| Compound | Space group | Functional | Result |
|---|---|---|---|
| Cu$_2$Hg$_2$SiSe$_5$ | C2 | r2SCAN+rVV10 | enthalpy of formation -0.31 eV per atom |
| Mn$_2$WO$_5$ | P$\bar{1}$ | r2SCAN+U | D$_{calc}$ 5.95 g/cc |